Computed values

Bi3Sb5 (space group R3m), +0.75% biaxial strain in the (0001) plane by MACE-MPA-0+D3(BJ) (machine-learned potential) => energy relative to the unstrained cell 0.529 meV/atom, mean in-plane stress, positive in tension 0.353 GPa
GaScO3 (space group P63/mmc, No. 194), +2% [0001] uniaxial strain, lateral dimensions fixed by MACE-MPA-0 (machine-learned potential) => energy relative to the unstrained cell 3.167 meV/atom, uniaxial stress, positive in tension 4.361 GPa